DFT results

Formula	Space group	System	measured	Method	Remark	Result
rock-salt VO	Fm-3m	+3% biaxial strain in the (110) plane, other dimensions held	-	LDA	-	net magnetic moment 0.00 μB/atom
In8P6AsSb	Cm	-	-	PET-MAD-S 1.6 (machine-learned potential)	-	lowest optical phonon at the zone centre (negative if imaginary) 36.20 cm⁻¹
GdZnTl	P63/mmc	+1.6% equibiaxial strain in (0001), other strain components zero	-	PBE+U	-	net magnetic moment 2.50 μB/atom
aluminum nitride	F-43m	-	AlN (P63mc): formation enthalpy -318.6 kJ/mol (298 K)	WC	doubtful: it includes the strain energy of another functional's geometry	formation energy -1.51 eV/atom
MnCoSi	Pnma	-	-	rSCAN	-	net magnetic moment 1.23 μB/atom
MgCdAl4O8	F-43m	-	-	LDA	doubtful: it includes the strain energy of another functional's geometry	formation energy -3.04 eV/atom
NbReS4	P-6m2	-	-	r2SCAN	-	net magnetic moment 0.08 μB/atom
NaGaSe2	I4/mcm	-	-	PET-OMat-S (machine-learned potential)	without LO-TO splitting	highest zone-center phonon frequency 267 cm-1
CuC5N3H4S	P21	ε_biax = -1% in the (001) plane	-	PBE+D3(BJ)	-	energy relative to the unstrained cell 0.317 meV/atom; mean in-plane stress, positive in tension -0.342 GPa
palladium(II) sulfide	P63/mmc	-	PdS (P42/m): band gap 1.6 eV (approximate, n-type)	LDA	-	computed band gap 0.00 eV
PbRuO3	R3m	-	-	WC	not the ground state	volume 12.4 Å³/atom
GeSi2O6	C2	+3% equibiaxial strain in (001), other strain components zero	-	PBEsol	-	energy relative to the unstrained cell 5.022 meV/atom; mean in-plane stress, positive in tension 2.220 GPa